First-principles data

RuNiGe4 (space group R-3m), +2% uniaxial strain along [11-20], other dimensions held | r2SCAN | density of electronic states g(E) within roughly 0.2 eV on either side of the Fermi level: 0.451 states/eV per atom
rutile titanium dioxide, +1.5% uniaxial strain along [001] | PBEsol | mean strain normal to the load axis: -0.515 %
TiSnPb2O6 (space group P4mm) | B3LYP | theoretical minimum direct energy gap: 3.654 eV
ZnAuLa2 (space group P4/mmm), +1.6% biaxial strain in the (001) plane | PET-OMat-S (machine-learned potential) | ΔE vs. the undeformed cell: 2.998 meV per atom | average in-plane stress (σxx + σyy)/2 (tensile > 0): 1.173 GPa
NaBr2F (space group P4/mmm) | PET-MAD-S 1.6+D3(BJ) (machine-learned potential) | cell volume per atom: 23.2 Å3/atom
AlB3N2P2 (space group Pmm2) | rVV10 | cell length a: 2.818 Å | lattice parameter b: 6.926 Å | lattice constant c: 5.628 Å | D_calc: 2.258 g cm⁻³ | nearest-neighbor distance averaged over all atoms: 1.636 Å
W2Mg3 (space group Fmmm) | PET-OMAD-S (machine-learned potential) | arithmetic mean of the Voigt and Reuss shear moduli: 54.06 GPa | isotropic Young's modulus in the Voigt–Reuss–Hill (VRH) scheme: 139.5 GPa | Poisson's ratio (Voigt–Reuss–Hill average): 0.290 | polycrystalline longitudinal sound velocity: 4.646 km/s | transverse wave speed cT in a polycrystalline solid: 2.526 km/s | θD from the mean sound velocity: 324.6 K
AlSc2N3 (space group I4/mmm) | PBE | compression modulus: 202 GPa